Computed values

| crystal | space group | method | volume-specific absorption cross-section σ_abs/V of a small sphere in H₂O (400–700 nm) [μm²/μm³] | volume-specific absorption cross-section σ_abs/V of a small sphere in H₂O (700–1350 nm) [μm²/μm³] |
|---|---|---|---|---|
| Ni₅SbAs | No. 123 | DFT (r2SCAN) | 20 | 5.7 |